{"formula": "hydrogen-passivated silicon (001) 2×1 surface having SB steps with rebonded edge atoms", "case": "reaction SiH4(g) + H* → SiH3* + H2(g) (exchange with a surface group; the molecule's Si atom gives one of its own H atoms to the leaving group, and takes the surface's) at a surface Si atom that is rebonded to a step, surface cell area 4.73 nm²", "xc": "HSE06-D3(BJ)//r2SCAN+rVV10", "remark": "not checked against measurements", "activation barrier (from the adsorbed state) [eV]": 2.28, "transition-state energy (relative to the separated reactants) [eV]": 2.00, "reverse barrier (from the adsorbed products) [eV]": 2.34, "overall barrier (largest rise from any state to a later one, desorption included) [eV]": 2.28}
{"formula": "methylated amorphous SiO2 with 2.8 Si-CH3/nm² and 1.4 OH/nm² (model of SiOCH)", "case": "reaction O-H* + Ru(PhEt)(Et-chd) → O-Ru(PhEt)(Et-chd·H)* (Ru(PhEt)(Et-chd) = (1-ethyl-1,4-cyclohexadiene)(ethylbenzene)ruthenium), 1.45 nm² surface unit cell", "xc": "r2SCAN+rVV10", "remark": "this method missed its lab check on barriers; a lower path may exist; one patch of a glass that a learned potential made; the slab may have a lower form", "activation barrier (from the adsorbed state) [eV]": 1.34, "transition-state energy (relative to the separated reactants) [eV]": 0.43}